- gaseous W(CO)5(thf)⁻, doublet, in loosely held pieces, anion of: pentacarbonyl(tetrahydrofuran)tungsten: ωB97X-D3(BJ) charge on the W atom from Hirshfeld population analysis (HPA) -0.02 e, Hirshfeld spin on W 0.30